Computed values

According to WC, NaCdP [P-6m2] has a volume of 24 Å³/atom.